Si on Hf's site near the interface of amorphous HfO2 on amorphous In3GaZn2O8 (0.2 Å into the amorphous In3GaZn2O8 from interface 1, at a site bonded to 6 O) was studied in HSE06 (remark: one site in one model; a metastable level; the glass itself may hold the carrier; includes a wider rearrangement of the stack; this method missed its lab check), where its transition level above valence band of amorphous In3GaZn2O8 (+1/0) equals 0.41 eV, its transition level below conduction band of amorphous In3GaZn2O8 (+1/0) equals 1.85 eV, its transition level above valence band of amorphous HfO2 (+1/0) equals 0.82 eV and its transition level below conduction band of amorphous HfO2 (+1/0) equals 4.74 eV.